LiNbO3-type O₃SnZn (R3c) / r2SCAN+rVV10 / net magnetization 0.00 Bohr magnetons per atom
orthorhombic HfO₆Pb₂ (Pbcn) / HSE06+D3 / net magnetization 0.00 Bohr magnetons per atom
trigonal BaBi₂O₆ (P3̄1m) / DFT (r2SCAN) / net magnetization 0.00 Bohr magnetons per atom
trigonal Al₃LiO₉Ti₂ (P3) / DFT (r2SCAN) / net magnetization 0.00 Bohr magnetons per atom
rhombohedral O₆Sc₂Sr₃ (R3̄c) / DFT (r2SCAN) / net magnetization 0.00 Bohr magnetons per atom
KLaSbH (P4/nmm) / r2SCAN+rVV10 / net magnetization 0.00 Bohr magnetons per atom
BaHfN2 (P4/nmm) / r2SCAN+rVV10 / net magnetization 0.00 Bohr magnetons per atom
tetragonal MnV (P4/nmm) / DFT (PBE) / net magnetization 0.00 Bohr magnetons per atom
hexagonal O₅P₂Pr₄Zn₂ (P6₃mc) / DFT (r2SCAN) (remark: 4f moments left out) / net magnetization 0.00 Bohr magnetons per atom
orthorhombic BrSSc (Pmmn) / rev-vdW-DF2 / net magnetization 0.00 Bohr magnetons per atom
monoclinic GeRh₂Sn (P2₁/c) / DFT (r2SCAN) / net magnetization 0.00 Bohr magnetons per atom
orthorhombic LaO₄RbTi (Pnma) / DFT (r2SCAN) / net magnetization 0.00 Bohr magnetons per atom